Within RPBE, H at the Σ5 (310)[001] symmetric tilt grain boundary of Rh (fcc) (areal solute density 1.09 atoms/nm²) (remark: the same calculation in r2SCAN missed its lab check) is found to have a solute segregation energy from its most stable site in bulk Rh to the most favourable segregation site (negative for exothermic segregation) of -0.30 eV.